First-principles data

crystal; case; theory; remark; result
Zn at the Mo(110)/β-Si3N4(0001) coincidence interface; 1 solute per 1.05 nm², 15:2 surface unit cell match, twist angle 19.5°, Si3N4 strain 3.6% and 1.5%; RPBE; "the same calculation in r2SCAN missed its lab check; an idealized interface, with no sites tried inside the Si3N4; the fracture surfaces are metastable"; Rice-Wang change in work of separation per solute atom, solute on the Mo fracture surface (negative if embrittling) -0.37 eV
Mn on the Si site at the (113) twin boundary in C54 TiSi2; 1 solute atom per 0.72 nm², axes chosen with a < b < c; RPBE; "not checked against measurements; the fracture surfaces are metastable; may depend strongly on the coverage"; Δ(2γ_int) per solute atom in the Rice-Wang model, solute at its most stable site on either fracture surface (negative = embrittling) 0.59 eV